Computed values

* the reaction Hf(N(CH3)2)Cp(NH)* → Hf(N(CH3)2)CpN* + H* on Hf/N-terminated HfN(100): rev-vdW-DF2 (remark: the barrier may be too low, as DFT didn't follow the whole path) TS N···H distance (bond cleavage) 1.43 Å, ν_imag of the transition state (magnitude, slab frozen) 1431 1/cm, net adsorbate charge at the transition state from Bader analysis -0.93 e, ΔE_ZPE‡ for the forward reaction -0.13 eV